Pd (Fm3̄m, cubic), Nb on Pd's site at the 1/2⟨110⟩ edge dislocation, dislocation with b = 1/2⟨110⟩ lying along ⟨112⟩ in the (111) slip plane, defect–image distance 9.5 Å along the line by DFT-PBEsol -> dNN(Nb) in the bulk 2.72 Å, q_Löwdin(Nb), bulk 0.33 e